rev-vdW-DF2 on r2SCAN+rVV10 geometries run on phosphosilicate glass (PSG) with P:Si = 1:8 (Si32P4O74 model), reaction P-O + HBr → P-Br + H-O of one molecule with one P-O bond, at one 1.54 Å bond picked as typical, with the attacked P bonded to 4 O, and the leaving O to 1 P and 1 Si at an angle of 157° to the bond (remark: barely checked against measurements; the glass is a bond-switching model; probably about 0.2 eV too low, to judge by coupled cluster on molecules) finished: transition-state energy relative to the gas-phase molecule and pristine glass = 1.95 eV, barrier height from the molecule's lowest-energy configuration adjacent to the bond = 2.34 eV
ωB97X-D3(BJ) run on gaseous Fe(C6H6)(C4H6)⁺, doublet, cation of: (benzene)(butadiene)iron finished: zero-point vibrational energy (ZPVE) = 5.280 eV